Within PBEsol, the perovskite phase of GdScO₃ ((110) film at 0% biaxial strain, space group P-1, pseudocubic axes a ≤ b, single domain at 0 K and fixed strain) (remark: not checked against measurements) is found to have an effective out-of-plane k value over ±1 MV/cm of 28.2, a field-induced polarization perpendicular to the film at 1 MV/cm of 2.41 μC/cm2 and a stored energy density U (E = 1 MV/cm, out of plane) of 1.20 J/cm³.
Within PBEsol, perovskite SrTiO3 with 1 Nd for Sr and 1 Al for Ti in 8 formula units (one quasi-random cell, stress-free, space group P1, pseudocubic axes a ≤ b ≤ c, single domain at 0 K and fixed strain) (remark: the same calculation in r2SCAN+rVV10 missed its lab check; the cell is polar, so this may be a frozen ferroelectric's response; omits the quantum motion that keeps real SrTiO3 non-polar) is found to have a large-signal permittivity along a over ±1 MV/cm of 149, an electric-field-induced polarisation at 1 MV/cm along the stiffer of the ±a directions of 11.73 μC/cm2, an energy storage density at 1 MV/cm along the a axis, in the stiffer sense of 4.72 J/cm³, a polarization change ΔP along a under 1 MV/cm applied in the dielectrically softer sense of 14.52 μC/cm2 and an energy storage density at 1 MV/cm along the a axis, in the softer sense of 5.12 J/cm³.
Within LDA, perovskite BaZrO₃:Zn,La (1 Zn_Zr + 2 La_Ba per 8 f.u.) (lowest arrangement found, stress-free, space group P1, pseudocubic axes a ≤ b ≤ c, single domain at 0 K and fixed strain) (remark: not checked against measurements; the cell is polar, so this may be a frozen ferroelectric's response) is found to have a ΔD/(ε0 ΔE) along b between E = ±1 MV/cm of 44.6, a P_ind along b (E = 1 MV/cm, stiffer sense) of 3.66 μC/cm2, a b-axis energy storage density (ESD) at 1 MV/cm in the stiffer sense of 1.80 J/cm³, a b-axis polarisation at 1 MV/cm relative to zero field (softer sense) of 4.06 μC/cm2 and a stored energy density U under an electric field of 1 MV/cm in the more polarizable sense along b of 2.07 J/cm³.
a rutile TiO₂ supercell (16 formula units) containing 1 interstitial H plus 1 Lu substituting for Ti (lowest arrangement found, stress-free, space group P1, the ideal rutile cell's axes a ≤ b, single domain at 0 K and fixed strain) was studied in PBEsol (remark: the same calculation in r2SCAN+rVV10 missed its lab check; the rutile cell can't hold a distortion that may lower it; seems to include a switch that may be irreversible; the cell is polar, so this may be a frozen ferroelectric's response; undoped rutile TiO2 comes out much too soft), where its effective dielectric constant along the c axis over a ±1 MV/cm field range equals 327, its field-induced polarisation along c at 1 MV/cm, stiffer sense equals 18.24 μC/cm2, its Wst at 1 MV/cm (along c, stiffer sense) equals 7.74 J/cm³, its polarization change ΔP from 0 to 1 MV/cm along the softer of the ±c directions equals 39.56 μC/cm2 and its stored energy density at 1 MV/cm along c (softer field polarity) equals 14.19 J/cm³.